First-principles data

formula, space group, case, method, remark, result, measured
V6CO2, P-31m, -, GGA-PBEsol, -, mean atomic volume 10.4 Å^3/atom, -
Mg2YWO6, R3, -, RPA@r2SCAN, -, formation energy from the elements -2.86 eV/atom, -
Al6AsP5, Cm, -, LAK, -, calculated minimum direct band gap 2.503 eV, -
Ti2VSi3, Amm2, -0.5% biaxial strain parallel to (010), DFT-LDA, -, mean atomic volume 13.3 Å^3/atom, -
MgZnSe2, I-42d, -, GGA-PBEsol, -, formation energy from the elements -0.93 eV/atom, -
dicobalt silicide (Co2Si), Fm-3m, -, HSE06 hybrid DFT, -, density of states within about 0.2 eV of the Fermi energy 0.627 states/eV per atom; spin polarisation near the Fermi level -31.38 %; maximum local spin moment 0.324 μB, -
Cd2V3O8, C2/m, -, GGA-PBEsol, -, mean atomic volume 11.5 Å^3/atom, -
CoPt, P-3m1, +0.5% biaxial strain parallel to (0001), DFT-LDA, -, magnetization M 1.03 Bohr magnetons per atom, "unstrained CoPt (L1_0, P4/mmm): saturation moment per atom 0.95 μB (sample only partially ordered, neutron diffraction)"
C2HCl5, Pnma, uniaxial strain ∥ [001]: +0.8%, r2SCAN+D3(BJ), -, d_max from Cl to its first coordination shell 1.777 Å, -
Rb3NaAu2P2, Pm, -, PBEsol+D3(BJ), -, calculated E_g 0.72 eV, -
WCo2Ni, P4/mmm, -, MS1, -, mean atomic volume 11.3 Å^3/atom, -
Y4Ag4Se3STe4, Pm, -, r2SCAN meta-GGA, -, hole effective mass m_h* harmonically averaged over directions 0.843 m_e, -
K2InH5, P4/mmm, -, HSE06 hybrid DFT, -, calculated E_g 2.17 eV, -
Sc5Ga3N8, Cmm2, -, r2SCAN meta-GGA, doubtful, electron effective mass m* 0.48 m_e, -
Sc8BiSbTe6, Fmm2, -, GGA-PBEsol, -, density of states within about 0.4 eV of the Fermi energy 0.656 states/eV per atom, -
CsRbLi2Cd2Te4, C222, -, r2SCAN meta-GGA, -, aggregate shear-wave velocity V_S 1.535 km/s; Debye temperature derived from elastic moduli 157.3 K, -